| formula | space group | system | method | remark | result |
|---|---|---|---|---|---|
| CaP2O4H4 | C2/c, #15 | Cl dopant on an O site (ClO) (2-fold site), site fraction 1/16 | DD-RSH-CAM | doubtful | computed width of the largest electronic gap close to E_F 5.009 eV |
| HfSn2S3Se3 | - | 2D form | LDA | - | computed width of the largest electronic gap close to E_F 0.423 eV; computed gap between the highest occupied and lowest unoccupied levels 0.423 eV |
| M-type GdTaO4 | - | Nb dopant on a Gd site (NbGd), site fraction 1/4 | HSE06 | - | computed width of the largest electronic gap close to E_F 3.007 eV; computed gap between the highest occupied and lowest unoccupied levels 1.986 eV; total spin moment m_s of the cell 23 μ_B; maximum local spin moment 6.940 μ_B |
| Rb2KTlI4 | P2/m, #10 | - | DD-r2SCANH | - | computed width of the largest electronic gap close to E_F 5.552 eV; computed gap between the highest occupied and lowest unoccupied levels 5.552 eV |
| cubic pyrochlore Ca2Ta2O7 | - | Cu dopant on a Ta site (CuTa), site fraction 1/8 | r2SCAN+D3(BJ) | doubtful: the moment doesn't fit the electron count, so bands are partly filled on this k-mesh | computed width of the largest electronic gap close to E_F 3.138 eV; computed gap between the highest occupied and lowest unoccupied levels 0.000 eV |
| MgCd2ZnTe4 | R3m, #160 | Sb dopant on a Te site (SbTe) (next to 1 Cd and 3 Zn), site fraction 1/16 | LDA | - | computed width of the largest electronic gap close to E_F 0.683 eV; computed gap between the highest occupied and lowest unoccupied levels 0.000 eV |
| Ga3Al4As7 | R3, #146 | - | HSE06 | - | computed width of the largest electronic gap close to E_F 2.109 eV; computed gap between the highest occupied and lowest unoccupied levels 2.109 eV |
| K2OsO2Cl4 | I4/mmm | Te substituting for Cl, 1 in 16 | HSE06 | - | computed width of the largest electronic gap close to E_F 1.681 eV; computed gap between the highest occupied and lowest unoccupied levels 1.681 eV; total spin moment m_s of the cell 1 μ_B; maximum local spin moment 0.432 μ_B |